First-principles data

Within DFT (r2SCAN), Br(Se) (next to 1 Hf and 2 Nb) in a sheet of HfNbSe4 (12.5% Br substitution) (remark: doubtful: the cells may differ in a second way, such as a distortion that only some of them made, so their differences needn't come from the stated change) is found to have a density of states within about 0.4 eV of the Fermi level of 0.316 states/eV per atom.
Within PBE+D3, Sb(Se) (site 1 of 3) in ordered GeS0.5Se1.5 in #156 (1-in-12 replacement) is found to have a density of states within about 0.4 eV of the Fermi level of 0.361 states/eV per atom.
Within DFT (PBE), Ca2TiNbO6 in #123 is found to have a density of states within about 0.4 eV of the Fermi level of 0.202 states/eV per atom.
GaBSb2 in #156 was studied in DFT (PBE), where its density of states within about 0.4 eV of the Fermi level equals 0.102 states/eV per atom.
Within PBE+D3, ordered K0.5Li0.5Ag3Se2 in #8 is found to have a density of states within about 0.4 eV of the Fermi level of 0.063 states/eV per atom.
Within DFT (r2SCAN), Hf4Zr4SiCN6 in P2/m is found to have a density of states within about 0.4 eV of the Fermi level of 0.299 states/eV per atom.
Within DFT (r2SCAN), a neutral O interstitial in rock-salt TiN in Fm-3m (32-atom cell) (remark: doubtful: the k-mesh, or the interpolation on it, may be too coarse) is found to have a density of states within about 0.4 eV of the Fermi level of 0.403 states/eV per atom.
Within DFT (r2SCAN), Ba5Al5Pb in P-6m2 is found to have a density of states within about 0.4 eV of the Fermi level of 0.418 states/eV per atom.
Within DFT (r2SCAN), ordered PdSe1.25S0.75 in #146 (remark: doubtful: the average over energy may be far from the value at the Fermi level itself, and can even change the other way) is found to have a density of states within about 0.4 eV of the Fermi level of 0.537 states/eV per atom.
Within DFT (PBEsol), RuCoPd2Si8 in R-3m is found to have a density of states within about 0.4 eV of the Fermi level of 0.297 states/eV per atom.
Within DFT (PBEsol), Se(N) (site 4 of 5) in Ta3Nb3CN5 in #99 (10% Se substitution) is found to have a density of states within about 0.4 eV of the Fermi level of 0.415 states/eV per atom.
Sn(As) in ordered ThAs0.25P0.75 in #229 (1-in-4 replacement) was studied in DFT (r2SCAN), where its density of states within about 0.4 eV of the Fermi level equals 0.677 states/eV per atom.